Crystal  Case  Method  Remark  A$_{iso}$(¹¹⁵In) [MHz]  ¹¹⁵In HFCC (smallest-magnitude principal component) [MHz]  Middle eigenvalue of the In-115 hyperfine matrix (ordered by magnitude) [MHz]  Largest-magnitude principal value of the ¹¹⁵In hyperfine tensor [MHz]
a-InGaZnO (In:Ga:Zn = 4:2:3)  In atom (neighbours O at 2.06, 2.16, 2.18 and 2.29 Å; nearest metal Zn at 3.00 Å; 2.11 Å from the defect) with the most spin in its sphere at an O vacancy (charge +1; the missing O was bonded to 3 In and 1 Zn; nearest metals Zn at 2.0 Å, In at 2.1 Å, In at 2.6 Å, In at 3.1 Å and Zn at 3.6 Å)  r²SCAN  not checked against measurements; a learned potential made the glass; it may ionize in a larger cell; this method's Ga and In couplings were 30 to 70% too small in two measured radicals; the isotropic part lacks core polarization; this form is never the stable one in HSE06  2590  2544  2547  2678
amorphous ternary oxide containing indium and zinc in a mole ratio of 1 to 1  In atom (neighbours O at 2.04, 2.13, 2.16, 2.25 and 2.33 Å; nearest metal Zn at 3.01 Å; 5.35 Å from the defect) at an O vacancy (charge +1; the missing O was bonded to 2 In and 1 Zn; nearest metals In at 2.0 Å, Zn at 2.1 Å, In at 2.3 Å, In at 3.1 Å and Zn at 3.8 Å)  r²SCAN  not checked against measurements; a learned potential made the glass; it may ionize in a larger cell; this method's Ga and In couplings were 30 to 70% too small in two measured radicals; the isotropic part lacks core polarization; this form is never the stable one in HSE06  64.2  62.9  63.4  66.4
amorphous In-Ga-Zn oxide (In:Ga:Zn = 2:1:3)  In atom (neighbours O at 2.08, 2.13, 2.13, 2.15, 2.16 and 2.56 Å; nearest metal Zn at 2.99 Å; 4.53 Å from the defect) at an O vacancy holding one H (charge 0; as H on metal; the missing O was bonded to 1 In and 3 Zn; nearest metals Zn at 1.9 Å, Zn at 2.2 Å, In at 2.2 Å, Zn at 2.4 Å and Zn at 3.2 Å)  LAK on r2SCAN geometries  not checked against measurements; a learned potential made the glass; it may ionize in a larger cell; the isotropic part lacks core polarization; this form is never the stable one in HSE06  87.0  83.0  84.0  94.0
a-InGaZnO (In:Ga:Zn = 2:1:1)  In atom (neighbours O at 2.12, 2.22, 2.23, 2.26, 2.31 and 2.31 Å; nearest metal Zn at 3.17 Å; 4.57 Å from the defect) at an O vacancy (charge +1; the missing O was bonded to 3 In and 1 Ga; nearest metals In at 1.9 Å, In at 2.0 Å, Ga at 2.4 Å, In at 2.8 Å and Zn at 3.3 Å)  LAK on r2SCAN geometries  not checked against measurements; a learned potential made the glass; it may ionize in a larger cell; the isotropic part lacks core polarization; this form is never the stable one in HSE06  134  131  132  140
amorphous ternary oxide containing indium and gallium in a mole ratio of 1 to 5  In atom (neighbours O at 2.10, 2.14, 2.16, 2.16, 2.17 and 2.34 Å; nearest metal Ga at 2.95 Å; 4.62 Å from the defect) at an O vacancy (charge +1; the missing O was bonded to 3 Ga; nearest metals Ga at 1.5 Å, Ga at 2.4 Å, Ga at 2.7 Å, Ga at 2.8 Å and Ga at 3.1 Å)  LAK on r2SCAN geometries  not checked against measurements; a learned potential made the glass; it may ionize in a larger cell; the isotropic part lacks core polarization; this form is never the stable one in HSE06  295  289  290  305
amorphous InGaZnO4 of low density (5.24 g/cm³)  In atom (neighbours O at 2.09, 2.15, 2.17 and 2.19 Å; nearest metal Zn at 2.91 Å; 2.23 Å from the defect) at an O vacancy (charge +1; the missing O was bonded to 1 In, 1 Ga and 1 Zn; nearest metals Ga at 1.7 Å, In at 2.2 Å, Zn at 3.0 Å, Zn at 3.4 Å and Zn at 3.8 Å)  HSE06 on r2SCAN geometries  not checked against measurements; a learned potential made the glass; this method's Ga and In couplings were 30 to 70% too small in two measured radicals; the isotropic part lacks core polarization; this form is never the stable one in HSE06  568  525  527  652
amorphous In-Ga-Zn oxide (In:Ga:Zn = 1:1:4)  In atom (neighbours O at 2.11, 2.12, 2.13, 2.25 and 2.25 Å; nearest metal Ga at 3.25 Å; 4.98 Å from the defect) at an O vacancy (charge +1; the missing O was bonded to 4 Zn; nearest metals Zn at 1.9 Å, Zn at 1.9 Å, Zn at 2.7 Å, Zn at 2.7 Å and Zn at 3.4 Å)  r²SCAN  not checked against measurements; a learned potential made the glass; it may ionize in a larger cell; this method's Ga and In couplings were 30 to 70% too small in two measured radicals; the isotropic part lacks core polarization; this form is never the stable one in HSE06  98.0  97.0  97.0  102
amorphous ternary oxide containing indium and zinc in a mole ratio of 2 to 1  In atom (neighbours O at 2.12, 2.14, 2.15 and 2.23 Å; nearest metal Zn at 3.12 Å; 2.04 Å from the defect) with the most spin in its sphere at an O vacancy (charge +1; the missing O was bonded to 2 In and 1 Zn; nearest metals Zn at 2.0 Å, In at 2.0 Å, In at 2.0 Å, In at 3.6 Å and Zn at 3.6 Å)  LAK on r2SCAN geometries  not checked against measurements; a learned potential made the glass; the structure isn't a minimum in HSE06; it may ionize in a larger cell; the isotropic part lacks core polarization; this form is never the stable one in HSE06  4241  4143  4149  4429
a-InGaZnO (In:Ga:Zn = 5:1:3)  In atom (neighbours O at 2.00, 2.15, 2.19, 2.20 and 2.26 Å; nearest metal Zn at 2.92 Å; 2.2 Å from the defect) at an O vacancy (charge +1; the missing O was bonded to 3 In and 1 Zn; nearest metals Zn at 1.8 Å, In at 2.2 Å, In at 2.3 Å, In at 2.5 Å and In at 3.6 Å)  HSE06 on r2SCAN geometries  not checked against measurements; a learned potential made the glass; it may ionize in a larger cell; this method's Ga and In couplings were 30 to 70% too small in two measured radicals; the isotropic part lacks core polarization; this form is never the stable one in HSE06  678  639  643  753
amorphous ternary oxide containing indium and zinc in a mole ratio of 1 to 2  In atom (neighbours O at 2.05, 2.07, 2.08 and 2.30 Å; nearest metal Zn at 2.86 Å; 2.09 Å from the defect) at an O vacancy (charge +1; the missing O was bonded to 2 In and 1 Zn; nearest metals Zn at 1.7 Å, In at 2.1 Å, In at 2.1 Å, Zn at 2.9 Å and Zn at 3.2 Å)  r²SCAN  not checked against measurements; a learned potential made the glass; this method's Ga and In couplings were 30 to 70% too small in two measured radicals; the isotropic part lacks core polarization; this form is never the stable one in HSE06  664  619  621  754
amorphous ternary oxide containing indium and zinc in a mole ratio of 5 to 1  In atom (neighbours O at 2.10, 2.15, 2.18 and 2.19 Å; nearest metal In at 3.15 Å; 2.02 Å from the defect) with the most spin in its sphere at an O vacancy (charge +1; the missing O was bonded to 3 In; nearest metals In at 2.0 Å, In at 2.0 Å, In at 2.3 Å, Zn at 3.4 Å and Zn at 3.5 Å)  r²SCAN  not checked against measurements; a learned potential made the glass; it may ionize in a larger cell; this method's Ga and In couplings were 30 to 70% too small in two measured radicals; the isotropic part lacks core polarization; this form is never the stable one in HSE06  2718  2660  2663  2829
a-InGaZnO (In:Ga:Zn = 1:3:6)  In atom (neighbours O at 2.06, 2.08, 2.14, 2.23, 2.30 and 2.32 Å; nearest metal Zn at 3.01 Å; 4.32 Å from the defect) at an O vacancy holding two H (charge +1; as two H on metals; the missing O was bonded to 4 Zn; nearest metals Zn at 1.8 Å, Zn at 2.1 Å, Zn at 2.5 Å, Zn at 2.8 Å and Ga at 3.4 Å)  HSE06 on r2SCAN geometries  a learned potential made the glass; the structure isn't a minimum in HSE06; this method's Ga and In couplings were 30 to 70% too small in two measured radicals; the isotropic part lacks core polarization; this form is never the stable one in HSE06  -98.0  -94.0  -100  -101
a-InGaZnO (In:Ga:Zn = 3:1:2)  In atom (neighbours O at 2.03, 2.05, 2.17, 2.19 and 2.43 Å; H at 2.31 Å; nearest metal Zn at 2.91 Å; 2.31 Å from the defect) at interstitial H (charge 0; as H on metal; nearest metals Zn at 1.8 Å, In at 2.3 Å, In at 2.8 Å, Zn at 3.0 Å and Ga at 3.1 Å)  LAK on r2SCAN geometries  a learned potential made the glass; the structure isn't a minimum in HSE06; the isotropic part lacks core polarization; this form is never the stable one in HSE06  -133  -123  -136  -140
amorphous In-Ga-Zn oxide (In:Ga:Zn = 1:1:2)  In atom (neighbours O at 2.06, 2.08, 2.14 and 2.26 Å; nearest metal Zn at 2.99 Å; 3.03 Å from the defect) with the most spin in its sphere at an O vacancy holding one H (charge 0; as H on metal; the missing O was bonded to 1 In and 2 Zn; nearest metals Zn at 1.8 Å, Zn at 2.2 Å, Zn at 2.8 Å, In at 3.0 Å and Zn at 3.3 Å)  r²SCAN  not checked against measurements; a learned potential made the glass; it may ionize in a larger cell; this method's Ga and In couplings were 30 to 70% too small in two measured radicals; the isotropic part lacks core polarization; this form is never the stable one in HSE06  2489  2422  2428  2617
a-InGaZnO (In:Ga:Zn = 5:1:6)  In atom (neighbours O at 2.13, 2.14, 2.23, 2.23, 2.25 and 2.43 Å; nearest metal Zn at 3.29 Å; 3.11 Å from the defect) at interstitial H (charge 0; as H on metal; nearest metals Ga at 1.8 Å, Zn at 2.6 Å, Zn at 2.7 Å, Ga at 2.7 Å and In at 3.1 Å)  HSE06 on r2SCAN geometries  a learned potential made the glass; this method's Ga and In couplings were 30 to 70% too small in two measured radicals; the isotropic part lacks core polarization; this form is never the stable one in HSE06  -45.5  -44.2  -44.4  -47.8
a-InGaZnO (In:Ga:Zn = 4:1:1)  In atom (neighbours O at 2.10, 2.16, 2.18, 2.21 and 2.48 Å; nearest metal Zn at 3.11 Å; 5.29 Å from the defect) at an O vacancy holding one H (charge 0; as H on metal; the missing O was bonded to 2 In, 1 Ga and 1 Zn; nearest metals Zn at 2.0 Å, In at 2.3 Å, In at 2.3 Å, Ga at 2.3 Å and Ga at 3.3 Å)  LAK on r2SCAN geometries  not checked against measurements; a learned potential made the glass; it may ionize in a larger cell; the isotropic part lacks core polarization; this form is never the stable one in HSE06  937  901  904  1006
amorphous ternary oxide containing indium and gallium in a mole ratio of 1 to 1  In atom (neighbours O at 2.12, 2.13, 2.14, 2.15 and 2.31 Å; nearest metal In at 3.43 Å; 4.74 Å from the defect) at an O vacancy (charge +1; the missing O was bonded to 1 In and 2 Ga; nearest metals In at 1.5 Å, Ga at 1.8 Å, Ga at 3.5 Å, Ga at 3.5 Å and In at 3.5 Å)  r²SCAN  not checked against measurements; a learned potential made the glass; this method's Ga and In couplings were 30 to 70% too small in two measured radicals; the isotropic part lacks core polarization; this form is never the stable one in HSE06  48.0  45.9  46.4  51.7
a-InGaZnO (In:Ga:Zn = 2:3:1)  In atom (neighbours O at 2.11, 2.12, 2.14, 2.21, 2.31 and 2.40 Å; nearest metal Ga at 2.94 Å; 2.97 Å from the defect) at interstitial H (charge 0; as H on metal; nearest metals Zn at 1.9 Å, Zn at 1.9 Å, In at 2.8 Å, In at 3.0 Å and Ga at 3.2 Å)  LAK on r2SCAN geometries  a learned potential made the glass; the isotropic part lacks core polarization; this form is never the stable one in HSE06  -37.1  -36.0  -37.5  -37.9
a-InGaZnO (In:Ga:Zn = 10:1:1)  In atom (neighbours O at 2.13, 2.14, 2.14, 2.15 and 2.24 Å; nearest metal Ga at 3.26 Å; 5.5 Å from the defect) at an O vacancy holding one H (charge 0; as H on metal; the missing O was bonded to 3 In; nearest metals In at 2.1 Å, In at 2.1 Å, In at 3.1 Å, In at 3.7 Å and Ga at 3.7 Å)  HSE06 on r2SCAN geometries  not checked against measurements; a learned potential made the glass; it may ionize in a larger cell; this method's Ga and In couplings were 30 to 70% too small in two measured radicals; the isotropic part lacks core polarization; this form is never the stable one in HSE06  181  177  178  189
a-InGaZnO (In:Ga:Zn = 3:1:1)  In atom (neighbours O at 2.11, 2.16, 2.25, 2.26, 2.35 and 2.36 Å; nearest metal In at 3.04 Å; 4.06 Å from the defect) at an O vacancy (charge +1; the missing O was bonded to 3 In; nearest metals In at 2.1 Å, In at 2.1 Å, In at 2.1 Å, Ga at 3.5 Å and In at 3.8 Å)  LAK on r2SCAN geometries  not checked against measurements; a learned potential made the glass; the isotropic part lacks core polarization; this form is never the stable one in HSE06  55.7  53.5  53.7  59.9
a-InGaZnO (In:Ga:Zn = 1:4:1)  In atom (neighbours O at 2.06, 2.12, 2.16, 2.18 and 2.24 Å; nearest metal Zn at 2.92 Å; 4.49 Å from the defect) at interstitial H (charge 0; as a hydroxyl; nearest metals Ga at 2.1 Å, Ga at 2.4 Å, Zn at 2.4 Å, Ga at 2.6 Å and Ga at 3.3 Å)  LAK on r2SCAN geometries  not checked against measurements; a learned potential made the glass; it may ionize in a larger cell; the isotropic part lacks core polarization; this form is never the stable one in HSE06  39.6  39.2  39.6  39.9
amorphous ternary oxide containing indium and gallium in a mole ratio of 2 to 1  In atom (neighbours O at 2.09, 2.12, 2.16, 2.23 and 2.24 Å; nearest metal Ga at 3.16 Å; 4.3 Å from the defect) at an O vacancy (charge +1; the missing O was bonded to 1 In and 2 Ga; nearest metals Ga at 1.8 Å, Ga at 2.1 Å, In at 2.3 Å, In at 3.1 Å and In at 3.5 Å)  LAK on r2SCAN geometries  not checked against measurements; a learned potential made the glass; it may ionize in a larger cell; the isotropic part lacks core polarization; this form is never the stable one in HSE06  78.0  77.0  78.0  80.0
amorphous In-Zn oxide (In:Zn = 1:5)  In atom (neighbours O at 2.09, 2.10, 2.14, 2.20 and 2.57 Å; nearest metal Zn at 2.95 Å; 2.24 Å from the defect) at an O vacancy (charge +1; the missing O was bonded to 3 In; nearest metals In at 2.0 Å, In at 2.0 Å, In at 2.2 Å, Zn at 3.2 Å and Zn at 3.2 Å)  HSE06 on r2SCAN geometries  not checked against measurements; a learned potential made the glass; it may ionize in a larger cell; this method's Ga and In couplings were 30 to 70% too small in two measured radicals; the isotropic part lacks core polarization; this form is never the stable one in HSE06  478  444  450  540